## EuMg2As2 (P-3m1)
HSE06 results
calculated energy gap: 1.03 eV

## Na2Mo2O5(SeO3)2 (C2/c)
HSE06 results
calculated energy gap: 3.92 eV

## CaMn4O8 (C2/m)
HSE06 results
calculated energy gap: 2.59 eV

## MnSnTe2 (R-3m)
HSE06 results
calculated energy gap: 0.00 eV

## LiTaSiO5 (P21/c)
r²SCAN results
calculated energy gap: 4.42 eV

## RhRuF6 (R-3)
HSE06 results
calculated energy gap: 2.53 eV

## Dy2CuB8O16 (P21/c)
r2SCAN+U results
remark: 4f levels left out
calculated energy gap: 2.83 eV

## Y2CuAu3Al4 (P-4m2)
r²SCAN results
calculated energy gap: 0.00 eV